Compound & Space group & Theory & P K-edge linear dichroism [Mb] & BSE core-exciton binding energy of the first P K-edge peak [eV] \\
\hline
ZnC3H9P2O6N·H2O & P-1 & BSE on r2SCAN & 1.13 & 1.2 \\